We ran HSE06@PBE on trigonal Al2GaPSb2 (P3m1) and found that its calculated smallest direct gap is 0.717 eV.